Calculated properties

Task: estimate the MACE-MPA-0 (machine-learned potential) result for KLaZrO4 in P4/nmm.
Answer: shear modulus (Hill average) 41.89 GPa, Young's modulus (Hill average) 108.5 GPa, elastic constant C11 153.4 GPa, elastic constant C12 33.37 GPa, elastic constant C13 70.17 GPa and elastic constant C33 146.8 GPa

Q: What does PET-OMat-S (machine-learned potential) give for Mg2Zn2S3Se in P3m1 (fixed Cd2Zn2S3Se cell)?
A: The shear modulus (Hill average) is 22.94 GPa, the Young's modulus (Hill average) is 58.43 GPa, the elastic constant C11 is 76.83 GPa, the elastic constant C12 is 30.11 GPa, the elastic constant C13 is 21.57 GPa and the elastic constant C33 is 87.13 GPa.

Q: What does MACE-MPA-0 (machine-learned potential) give for RuCuCo in P3m1?
A: The shear modulus (Hill average) is 91.13 GPa, the Young's modulus (Hill average) is 236.5 GPa, the elastic constant C11 is 352.8 GPa, the elastic constant C12 is 142.9 GPa, the elastic constant C13 is 107.7 GPa and the elastic constant C33 is 334.1 GPa.

Q: What does PBE+D3(BJ) give for HfSeS in P-3m1?
A: The shear modulus (Hill average) is 27.24 GPa, the Young's modulus (Hill average) is 65.87 GPa, the elastic constant C11 is 128.8 GPa, the elastic constant C12 is 23.52 GPa and the elastic constant C13 is 9.17 GPa.